First-principles data

TiMo₃S₆Se₂ (#25), neutral vacancy on the selenium sublattice, 48-site supercell by DFT (r2SCAN) -> density of states within about 0.4 eV of the Fermi level 0.350 states/eV per atom
Sc₇Rh₂Se₂, slab model of the (010) surface, around 14 Å in thickness, indices relative to the ordered structure's axes, outermost Rh exchanged for Ir by optB88-vdW -> density of states within about 0.2 eV of the Fermi level 0.947 states/eV per atom
cadmium silicon phosphide chalcopyrite, palladium at the cadmium position, 1 in every 10 substituted by hybrid DFT (HSE06) -> lattice constant a 5.698 Å, lattice constant c 10.31 Å, mean distance from the doped site to its 4 nearest neighbours 2.386 Å, change in volume per atom -1.545 %
Mg₂Ru₂P (#12) by AM05 -> density of states within about 0.4 eV of the Fermi level 0.378 states/eV per atom
ordered K₀.₂Na₀.₈I (#71), neutral vacancy on the iodine sublattice (site 2 of 3), 30-site supercell by DFT (PBEsol) -> net spin moment of the cell 0.992 μB, largest spin moment on one atom 0.034 μB
AgCu₂SnSe₄ (#121), neutral vacancy on the tin sublattice, 32-site supercell by hybrid DFT (HSE06) (remark: doubtful: the run may have ended in a false, metastable or unconverged electronic or spin state) -> density of states within about 0.4 eV of the Fermi level 0.509 states/eV per atom
Ni₅Al (#59) by TM -> density of states within about 0.4 eV of the Fermi level 1.102 states/eV per atom, spin polarisation near the Fermi level -38.39 %, largest spin moment on one atom 0.344 μB
FrCrN2 (Fd-3m), Ta substituting for Cr, 1 in 8 by DFT (r2SCAN) (remark: doubtful) -> substitution energy -1.72 eV
ScHfRhCo (#216), (110) surface, film 6.7 angstroms in thickness by DFT (r2SCAN) -> net magnetic moment 0.16 μB per atom
Hf₃CuGa₃ (#12), tantalum at the hafnium position (9-fold site), with 16.7% tantalum by DFT (r2SCAN) -> density of states within about 0.4 eV of the Fermi level 0.500 states/eV per atom
Mg₉In₂Al (#123), neutral vacancy on the magnesium sublattice (site 1 of 4), vs. pure elements, 48 atoms/cell by DFT (r2SCAN) -> formation energy 0.84 eV
MgPdAu₆ (#139) by DFT (PBEsol) -> bulk modulus 158 GPa